Simulation summary

Crystal & Symmetry & System & Theory & Remark & Result \\
\hline
RbInTe2 & I4/mcm, No. 140 & temperature: 900, carriers: electrons, doping: 19 & r2SCAN & - & AMSET n-type PF_best/PF_worst at 900 K and the optimal doping for the best axis 2.5; zT_max (n-type, 900 K, assumed κ_lat) 0.52; conduction-band deformation potential 1.0 eV; high-frequency dielectric constant ε∞ used in the AMSET calculation 6.4 \\
ordered Mg1.5Zn0.5Au & P-3m1, No. 164 & (0001) facet & r2SCAN & perhaps lowered by a distortion & surface energy σ 0.88 J/m2 \\
CsNa2P & Pmmn, No. 59 & - & r2SCAN+rVV10 & - & calculated E_gap 0.75 eV \\
tetragonal LaOF & P4/nmm & - & Boltzmann equation in r2SCAN & - & wave-like tunneling fraction of the lattice thermal conductivity at 300 K from the Boltzmann transport equation with r2SCAN 3.24 %; ratio of κL in the most conductive direction to that in the least conductive at 300 K (Boltzmann transport, r²SCAN) 1.76; lowest principal lattice thermal conductivity at 300 K from the phonon Boltzmann equation with r2SCAN force constants 4.78 W/m-K; mean phonon Γ/ω (r2SCAN, 300 K) 2.4 %; direction-averaged lattice contribution to the thermal conductivity at 300 K from Boltzmann transport theory at the r2SCAN level 7.19 W/m-K \\
PbSnTe2 & R-3m, No. 166 & - & r2SCAN+rVV10 & - & calculated E_gap 0.52 eV \\
NaCd2InS4 & Cm & - & a photodiode's simulation (drift-diffusion, with HSE06's gap and AMSET on r2SCAN's bands) & - & saturation photocurrent per unit area 757.0 A/cm²; QE (λ = 213 nm) 100 % \\
TlCu2Se3 & C2/m, No. 12 & - & HSE06 & - & magnetic moment per atom 0.00 μB per atom \\
Na4Cu3FeO8 & P2/m, No. 10 & - & r2SCAN+U & - & rigidity modulus 53 GPa; E-modulus 130 GPa \\
Sr3Rh2 & R-3, No. 148 & - & r2SCAN & - & majority-minus-minority spin polarisation of the current -5 %; minimum directional plasma frequency 1.47 eV; maximum plasma frequency over all directions 1.60 eV; product of bulk resistivity and electron mean free path 48.5 10⁻¹⁶ Ω m²; (ρλ)_min (best transport axis) 43.2 10⁻¹⁶ Ω m²; ρ0λ along the worst transport axis 51.6 10⁻¹⁶ Ω m² \\
ordered Ge0.125Si0.875 & P-43m, No. 215 & - & r2SCAN & - & r2SCAN electron-phonon coupling constant λ at a doping of 0.1 holes per atom 0.35; r2SCAN ωln for hole doping of 0.1 per atom 29.8 meV; anisotropic Tc at a doping of 0.1 holes per atom (r2SCAN) 0.5 K; r2SCAN-calculated critical temperature for superconductivity at a hole doping level of 0.1 per atom 0.5 K \\
Ag2In2GeS6 & Cc, No. 9 & - & r2SCAN+rVV10 & - & bulk modulus K 40 GPa \\
CuZnGaTe3 & Cm & - & Slack's formula on r2SCAN+rVV10's elastic constants & - & Slack-model lattice thermal conductivity κL at 300 K 3.89 W/m-K \\
spinel cadmium thioaluminate & Fd-3m, No. 227 & (311) facet, alternative slab cut & r2SCAN & - & surface energy σ 0.76 J/m2 \\
CaCoP2O7 & P-1, No. 2 & - & r2SCAN+U & - & calculated smallest valence-to-conduction band separation at the same k-point 3.85 eV \\
Rb3AgSi4 & Pmmn & - & r2SCAN & - & bulk modulus K 21 GPa \\
magnesium orthotellurate (Mg3TeO6) & R-3, No. 148 & - & HSE06 & - & magnetic moment per atom 0.00 μB per atom \\